compound  symmetry  theory  E_form [eV per atom]
In₃GaN₄  P4̄3m, #215  PET-MAD-S 1.6 (machine-learned potential)  -0.22